Pb<sub>2</sub>SSe in #166, (11-20) slab, 4.3-Å-thick slab | MS2 (remark: doubtful: it includes the strain energy of another functional's geometry) | surface energy per unit area 0.26 J/m²
WSSe in #187, neutral S monovacancy (VS) (site 2 of 2), 48 atoms per supercell, pure elements as reference | vdW-DF-C09 (remark: doubtful: it includes the strain energy of another functional's geometry) | formation enthalpy 4.07 eV
Cs2SnI6 in Fm-3m, (111) surface, 7.0 Å film | PET-OMat-S (machine-learned potential) | surface energy per unit area 0.02 J/m²
HgMgS<sub>2</sub> in #123, (110) slab, 8.1-Å-thick slab | r2SCAN meta-GGA | surface energy per unit area 0.35 J/m²